At the LDA level, trigonal Pb$_2$CdS$_2$Se (P3m1, trigonal) shows a lowest optical phonon at the zone centre (negative if imaginary) of 51.98 cm⁻¹.
At the MACE-MPA-0 (machine-learned potential) level, orthorhombic Ni$_{10}$Zn$_3$Si$_3$ (Amm2, orthorhombic) shows a lowest optical phonon at the zone centre (negative if imaginary) of 72.16 cm⁻¹.
At the Tersoff (force field) level, B3 ZnO (+2% biaxial strain in the (111) plane) shows a lowest optical phonon at the zone centre (negative if imaginary) of 633.4 cm⁻¹.
At the r²SCAN level, RuAl2 (Fddd) (+2% uniaxial strain along [100], other dimensions held) shows a lowest optical phonon at the zone centre (negative if imaginary) of 121.2 cm⁻¹.
According to PBE, trigonal SrNbAsO$_6$ (P312, trigonal) has a lowest optical phonon at the zone centre (negative if imaginary) of 43.08 cm⁻¹, a mean electronic relative permittivity of 4.103, a long-wavelength refractive index (mean over directions) of 2.026 and a birefringence (extraordinary less ordinary index) of -0.376.
According to PBE, wurtzite InP (P63mc) (at 0.5 GPa) has a lowest optical phonon at the zone centre (negative if imaginary) of 53.44 cm⁻¹.
At the SevenNet-0 (machine-learned potential) level, orthorhombic BaPbSi$_2$O$_6$ (Amm2, orthorhombic) (remark: doubtful: it relaxed to a cell whose proportions differ from the given one's by over 8%) shows a lowest optical phonon at the zone centre (negative if imaginary) of -29.71 cm⁻¹.
According to PBEsol, tetragonal Ag$_2$CuAl (P4/mmm, tetragonal) has a lowest optical phonon at the zone centre (negative if imaginary) of 96.39 cm⁻¹.
At the PET-OMAD-S (machine-learned potential) level, trigonal ScInAlN$_3$ (P3m1, trigonal) shows a lowest optical phonon at the zone centre (negative if imaginary) of 132.8 cm⁻¹.
According to PBE, rhombohedral Al$_2$O$_3$ (R3m, rhombohedral) (-2% biaxial strain in the (0001) plane) has a lowest optical phonon at the zone centre (negative if imaginary) of 207.6 cm⁻¹.
According to PET-MAD-S 1.6 (machine-learned potential), trigonal MgZn$_5$STe$_5$ (P3m1, trigonal) has a lowest optical phonon at the zone centre (negative if imaginary) of 24.92 cm⁻¹.
At the r²SCAN level, trigonal Cd$_4$Se$_3$Te (P3m1, trigonal) (+3% uniaxial strain along [0001], other dimensions held) shows a lowest optical phonon at the zone centre (negative if imaginary) of 26.54 cm⁻¹.
At the MACE-MPA-0 (machine-learned potential) level, CuInBr4 (R-3m) shows a lowest optical phonon at the zone centre (negative if imaginary) of -85.95 cm⁻¹.
At the MACE-MPA-0 (machine-learned potential) level, YBiO2Te (I4mm) shows a lowest optical phonon at the zone centre (negative if imaginary) of 55.00 cm⁻¹.
At the PET-OMat-S+D3(BJ) (machine-learned potential) level, orthorhombic SiSe$_2$ (-1.5% biaxial strain in the (100) plane) shows a lowest optical phonon at the zone centre (negative if imaginary) of 60.19 cm⁻¹.
According to SevenNet-0+D3(BJ) (machine-learned potential), BaMgS2O7 (Ama2) has a lowest optical phonon at the zone centre (negative if imaginary) of -475.8 cm⁻¹.
According to PBEsol, tetragonal ZnCdO$_2$ (P4/mmm, tetragonal) (+3.6% biaxial strain in the (100) plane, other dimensions held) has a lowest optical phonon at the zone centre (negative if imaginary) of -167.2 cm⁻¹.
According to SevenNet-l3i5 (machine-learned potential), AgTa3O8 (Pmmn) has a lowest optical phonon at the zone centre (negative if imaginary) of 40.77 cm⁻¹.
According to PBEsol, tetragonal Ti$_2$CN (P4/mmm, tetragonal) (+1.6% uniaxial strain along [100], other dimensions held) has a lowest optical phonon at the zone centre (negative if imaginary) of 291.6 cm⁻¹.
According to PET-MAD-S 1.6 (machine-learned potential), In2Ga2AlAs5 (R3m) has a lowest optical phonon at the zone centre (negative if imaginary) of 36.65 cm⁻¹.
According to PBEsol, Ga3P2Sb (P3m1) (on the lattice of In3P2Sb) has a lowest optical phonon at the zone centre (negative if imaginary) of 56.26 cm⁻¹.
According to SevenNet-l3i5+D3(BJ) (machine-learned potential), gray As (R$\bar{3}$m, rhombohedral) has a lowest optical phonon at the zone centre (negative if imaginary) of 170.3 cm⁻¹.
According to PET-OMat-S (machine-learned potential), cubic LaAlO3 (Pm-3m) (-1% biaxial strain in the (111) plane) has a lowest optical phonon at the zone centre (negative if imaginary) of 136.0 cm⁻¹.
According to PET-OMat-S (machine-learned potential), Se2MoO9 (P-3m1) has a lowest optical phonon at the zone centre (negative if imaginary) of -216.7 cm⁻¹.